First-principles data

Ta$_{2}$Fe [I4/mmm, No. 139]; r2SCAN; electrons per atom (filled shells, Ta 5d) 4.0; band centre from the Fermi level (filled shells, Ta 5d) -2.53 eV; electrons per atom (filled shells, Fe 3d) 6.8; band centre from the Fermi level (filled shells, Fe 3d) -2.27 eV